Calculated properties

an In vacancy with added 3 H near the interface of amorphous Al2O3 on bixbyite In2O3(001), 3.7 Å into the bixbyite In2O3 from interface 1 by HISS (remark: one site in one model; shallow levels aren't counted) → most stable charge state for EF at the bixbyite In2O3 VBM 1 e, equilibrium charge state (EF at the CBM of bixbyite-type In2O3) 0.00 e